- α-quartz SiO₂ in P3₂21, S_O–V_Si pair, in its lowest form at each charge: DD-r²SCAN (remark: not checked against measurements) relaxation volume (charge +2, Fermi level at the valence band top) -6.0 Å³, relaxation volume (charge +2, Fermi level at the conduction band bottom) 35.3 Å³, slope of the formation energy with tensile biaxial strain in the (001) plane (charge +2, Fermi level at the valence band top) 20 meV/%, slope of the formation energy with tensile strain under uniaxial stress along [100] (charge +2, Fermi level at the valence band top, minimum over orientations) -30 meV/%, slope of the formation energy with tensile strain under uniaxial stress along [100] (charge +2, Fermi level at the valence band top, maximum over orientations) 58 meV/%